Calculated properties

DFT (PBEsol) run on LiCu2Si in Fm-3m finished: phonon-limited resistivity at 300 K along the best direction = 5.23 μΩ cm, ratio of the highest to the lowest resistivity by direction = 1.00, phonon-limited resistivity at 77 K by Ziman's formula = 0.74 μΩ cm, rise of the phonon-limited resistivity with temperature at 300 K = 0.381 % per K, Drude lifetime of the electrons at 300 K = 15.8 fs, plasma energy in PBEsol = 7.70 eV
DFT (r2SCAN) run on rhombohedral Ti5AlC3H in R3m (remark: the magnetic order is undecided) finished: largest atomic moment = 0.21 μB, magnetisation = 0.07 T, size of the spin polarisation at Fermi level = 26 %, lead of parallel spins over the best other order = 0.0 meV per magnetic atom
DFT (PBEsol) run on monoclinic Ti2Li3O5 in C2/m finished: formation energy = -2.72 eV/atom
DFT (r2SCAN) run on alpha-zinc phosphide in P42/nmc finished: density = 4.69 g/cm³, energy above competing phases = -73 meV/atom, cohesive energy = 2.51 eV/atom [experiment: density = 4.485 g/cm³ (300 K, pycnometry)]
r2SCAN+rVV10 run on pyrite-type platinum dibismuthide finished: magnetic moment = 0.00 μB/atom
DFT (r2SCAN) run on orthorhombic CdAg in Pnma finished: density = 9.76 g/cm³, energy above competing phases = 5 meV/atom, cohesive energy = 2.03 eV/atom, states at Fermi level = 0.29 per eV per atom
DFT (PBEsol) run on Ca3Sc5Al4 in P4/mmm finished: magnetic moment = 0.00 μB/atom
DFT (r2SCAN) run on orthorhombic Nb4Pb2K2O13 in Amm2 finished: density = 5.86 g/cm³, energy above competing phases = 26 meV/atom, cohesive energy = 5.88 eV/atom
r2SCAN+rVV10 run on monoclinic Zn3PI3 in Pm finished: density = 4.93 g/cm³, energy above competing phases = -4 meV/atom, cohesive energy = 2.39 eV/atom [experiment: Zn3PI3 (disordered defect zincblende, F-43m): density = 4.87 g/cm³]
DFT (r2SCAN) run on orthorhombic Sn5Zn2Ru4Y3 in Immm finished: density = 8.22 g/cm³, cohesive energy = 4.49 eV/atom, states at Fermi level = 0.668 per eV per atom
DFT (PBEsol) run on rhombohedral Al3MgCa2 in R-3m finished: phonon-limited resistivity at 300 K along the best direction = 11.17 μΩ cm, ratio of the highest to the lowest resistivity by direction = 1.55, phonon-limited resistivity at 77 K by Ziman's formula = 1.51 μΩ cm, rise of the phonon-limited resistivity with temperature at 300 K = 0.377 % per K, Drude lifetime of the electrons at 300 K = 11.8 fs, plasma energy in PBEsol = 5.73 eV
r2SCAN+rVV10 run on orthorhombic CdSrK2Sb2 in Pmc21 finished: density = 4.36 g/cm³, energy above competing phases = -18 meV/atom, cohesive energy = 2.57 eV/atom
DFT (r2SCAN) run on orthorhombic MgBaK3Si in Pmmn finished: formation energy = -0.18 eV/atom
r2SCAN+rVV10 run on triclinic Ga2KI3Br4 in P1 finished: volume = 36.1 Å³/atom
r2SCAN+rVV10 with independent particles and HSE06's gap, at 589 nm run on monoclinic PbSnO4H4 in C2, gap: HSE06, wavelength: 589, thickness: 500 finished: refractive index at 589 nm, if that lies below the direct gap = 2.02, birefringence at 589 nm, if that lies below the direct gap = 0.089
hybrid DFT (HSE06) run on rhombohedral Zr2LiTe3 in R3m finished: formation energy = -1.09 eV/atom
evGW0 run on defect chalcopyrite mercury gallium selenide in I-4 finished: theoretical band gap = 2.20 eV [experiment: band gap = 1.95 eV (single crystal, photoelectric measurements)]
r2SCAN+rVV10, Reuss's bound at 300 K run on tetragonal TlLiTe in P4/nmm finished: Reuss bulk modulus at 300 K by r2SCAN with dispersion forces = 25.4 GPa
phonons alone in r2SCAN, at 300 K run on tetragonal Tl3AuPd4Se2 in I4/mmm finished: mean free path of electrons at 300 K in r2SCAN = 3.3 nm
linear response in PBEsol run on hexagonal Al2Ir3La in P6/mmm finished: electron-phonon coupling λ = 1.31
DFT (PBEsol) run on rhombohedral SnInNi3S2 in R-3m finished: resistivity at 300 K = 26.6 μΩ cm
r2SCAN+rVV10 run on CdSb8As in Cm, no spin finished: volume = 28.6 Å³/atom
hybrid DFT (HSE06) run on β-zirconium nitride iodide finished: theoretical least direct gap = 2.76 eV
DFT (r2SCAN) run on TcBe2 in P63/mmc finished: volume = 9.7 Å³/atom